Calculations on rhombohedral CaPtF6(01-12) with a monoclinic CoGe(100) overlayer with r2SCAN+rVV10 (remark: this method failed a lab check: work of separation) yield a separation work of 1.04 J m-2. With r2SCAN+rVV10, we obtain for cubic DyNiSb(110) with a cubic ZnTe(110) overlayer a separation work of 1.60 J m-2, a closest atomic contact across the interface of 2.64 Å and an interfacial dipole of 0.397 eV. With r2SCAN+rVV10, we obtain for tetragonal Rb2HgO2(001) with a cubic YP(100) overlayer, lattice match 2 (remark: this method failed a lab check: work of separation) a separation work of 0.227 J m-2. With r2SCAN+rVV10, we obtain for rhombohedral NaYS2(0001) with a monoclinic CuAl(10-1) overlayer, lattice match 2 (remark: this method failed a lab check: work of separation) a separation work of 0.744 J m-2. With r2SCAN+rVV10, we obtain for I41/a BaWO4(001) on F-43m InP(100) a separation work of 0.812 J m-2, a closest atomic contact across the interface of 2.37 Å and an interfacial dipole of -0.884 eV. With r2SCAN+rVV10, we obtain for monoclinic InGa3N4(010) [wurtzite (11-20)] with an orthorhombic AlGaN2(100) [wurtzite (11-20)] overlayer a separation work of 4.24 J m-2, a closest atomic contact across the interface of 1.87 Å and an interfacial dipole of -0.117 eV. Calculations on tetragonal CuAlS2(101) with an orthorhombic Gd3NbO7(111) overlayer with r2SCAN+rVV10 yield a separation work of 1.87 J m-2 and a closest atomic contact across the interface of 1.73 Å. With r2SCAN+rVV10, we obtain for cubic ZrRh3(111) with a tetragonal In(101) overlayer a separation work of 2.98 J m-2, a closest atomic contact across the interface of 2.71 Å and a CPD of -0.561 eV. With r2SCAN+rVV10, we obtain for cubic BaZrO3(100) with a tetragonal Ba2PbO4(001) overlayer a separation work of 2.67 J m-2, a closest atomic contact across the interface of 2.08 Å and an interfacial dipole of -1.52 eV. Calculations on orthorhombic Cu3Al(021) with a hexagonal NbB2(11-20) overlayer with r2SCAN+rVV10 yield a separation work of 2.99 J m-2, a closest atomic contact across the interface of 2.00 Å and a CPD of -0.0302 eV. Calculations on Pm-3m Ba3SnO(110) on Pm-3m FeRh(110) with r2SCAN+rVV10 yield a separation work of 1.43 J m-2, a closest atomic contact across the interface of 3.19 Å and a CPD of -2.89 eV. With r2SCAN+rVV10, we obtain for rhombohedral NiCl2(0001) with a rhombohedral CrCl3(0001) overlayer a separation work of 0.236 J m-2, a closest atomic contact across the interface of 3.63 Å and an interfacial dipole of 0.0132 eV. Calculations on cubic BaF2(110) with a cubic CoSi(110) overlayer, lattice match 2 with r2SCAN+rVV10 (remark: this method failed a lab check: work of separation) yield a separation work of 0.457 J m-2. Calculations on cubic AlP(100) with an orthorhombic Sb2Se3(100) overlayer with r2SCAN+rVV10 yield a separation work of 0.497 J m-2, a closest atomic contact across the interface of 2.54 Å and an interfacial dipole of -0.317 eV. With r2SCAN+rVV10, we obtain for tetragonal BaZrN2(001) with a cubic Ir(100) overlayer (remark: this method failed a lab check: work of separation) a separation work of 1.81 J m-2. Calculations on monoclinic In6S7(001) with an orthorhombic InS(010) overlayer with r2SCAN+rVV10 yield a separation work of 0.753 J m-2, a closest atomic contact across the interface of 2.52 Å and an interfacial dipole of 1.25 eV. With r2SCAN+rVV10, we obtain for Im-3m Li(111) on Fd-3m LiZn(111) a separation work of 1.17 J m-2, a closest atomic contact across the interface of 2.45 Å and a CPD of -0.0705 eV. Calculations on BL Nb2PdSe6 with r2SCAN+rVV10 (remark: this method failed a lab check: work of separation) yield an interfacial work of separation of 0.352 J m-2. Calculations on Fm-3m Mg2Si(111) on P21/c La2SiO5(100) with r2SCAN+rVV10 yield a separation work of 1.10 J m-2, a closest atomic contact across the interface of 1.98 Å and an interfacial dipole of 1.58 eV. Calculations on orthorhombic SrZrO3(001) with a cubic NaCl(100) overlayer, lattice match 3 with r2SCAN+rVV10 yield a separation work of 0.526 J m-2, a closest atomic contact across the interface of 2.24 Å and an interfacial dipole of -1.21 eV. Calculations on Pm-3m HfIr3(111) on P4/mmm CoPt(101) with r2SCAN+rVV10 yield a separation work of 4.89 J m-2, a closest atomic contact across the interface of 2.61 Å and a CPD of -0.115 eV. Calculations on tetragonal CuGaSe2(101) with a trigonal SnSe2(0001) overlayer with r2SCAN+rVV10 yield a separation work of 0.286 J m-2, a closest atomic contact across the interface of 2.35 Å and an interfacial dipole of 0.380 eV. With r2SCAN+rVV10, we obtain for W(110) [Im-3m] with an orthorhombic ZrTe5(010) overlayer a separation work of 1.58 J m-2, a closest atomic contact across the interface of 2.66 Å and a CPD of -0.554 eV. With r2SCAN+rVV10, we obtain for R-3m Ba2NF(10-14) on Pm-3m SrTiO3(100) a separation work of 3.00 J m-2, a closest atomic contact across the interface of 1.84 Å and an interfacial dipole of -2.67 eV.